Simulation summary

When a (100)-oriented Ir3Pt surface (space group I4/mmm) (thickness t = 5.8 Å) is calculated with vdW-DF2 (remark: doubtful: it includes the strain energy of another functional's geometry), the surface energy is 2.07 J m-2.
When the (100) surface of NbNiSi (space group P4/nmm) (8.8 Å film) is calculated with r2SCAN meta-GGA, the surface energy is 2.87 J m-2.
When a (101)-oriented Ba4Sr4Ca5 surface (space group I4/m) (thickness t = 5.5 Å) is calculated with r2SCAN meta-GGA, the surface energy is 0.41 J m-2.
We ran HSE06 hybrid DFT on the (010) surface of CsLiCdO2 (space group P-1) (16.9 Å film) and found that its surface energy is 0.47 J m-2.
When a (100)-oriented ScPdCu surface (space group Cmcm) (thickness t = 4.2 Å) is calculated with DFT (PBEsol), the surface energy is 1.60 J m-2.
When a (010)-oriented Rb2PdPtO4 surface (space group Amm2) (thickness t = 4.9 Å) is calculated with r2SCAN meta-GGA, the surface energy is 0.18 J m-2.
When the (11-20) surface of SrCaPtAl (space group R3m) (12.9 Å film) is calculated with MACE-MPA-0 (machine-learned potential), the surface energy is 0.61 J m-2.
We ran HSE06 hybrid DFT on a (001)-oriented SrLaSi3 surface (space group Cmcm) (thickness t = 14.1 Å) (remark: doubtful: it includes the strain energy of another functional's geometry) and found that its surface energy is 0.62 J m-2.
We ran r2SCAN+rVV10 on a (100)-oriented WFe2Ni surface (space group I-4m2) (thickness t = 3.6 Å) (remark: doubtful: it includes the strain energy of another functional's geometry) and found that its surface energy is 3.06 J m-2.
When the (001) surface of PtPd8Sn2 (space group Immm) (11.8 Å film) is calculated with r2SCAN meta-GGA, the surface energy is 1.44 J m-2.
When a (110)-oriented RhCoZnSn surface (space group F-43m) (thickness t = 6.4 Å) is calculated with r2SCAN meta-GGA (remark: doubtful: it includes the strain energy of another functional's geometry), the surface energy is 1.25 J m-2.
We ran PET-OMat-S (machine-learned potential) on a (11-20)-oriented TaW3N4 surface (space group P-6m2) (thickness t = 5.7 Å) and found that its surface energy is 1.77 J m-2.